| crystal | space group | case | functional | film refractive index at 2000 nm | film extinction coefficient at 2000 nm |
|---|---|---|---|---|---|
| orthorhombic SrZnO2 (strontium zinc oxide) | Pnma | gap: HSE06, wavelength: 2000, pitch: 899, height: 1600 | r2SCAN with the gap of HSE06, with independent particles | 1.90 | 0.00 |
| orthorhombic BaCdSe2 | Pnma | gap: HSE06, wavelength: 2000, pitch: 900, height: 1000 | r2SCAN+rVV10 with the gap of HSE06, with independent particles | 2.50 | 0.00 |